First-principles data

r2SCAN+rVV10 on rescaled PBEsol geometries run on hexagonal Ru (ruthenium) (space group P63/mmc), (20-21) slab, vicinal surface without reconstruction, (10-10) terraces ending in two closely spaced planes, edge termination ranked second in stability by PBEsol, whose most undercoordinated atom is 6-coordinate Ru (remark: not checked against measurements) finished: electron work function = 4.38 eV [measured: Ru (hexagonal close packed, P63/mmc): work function 4.71 eV]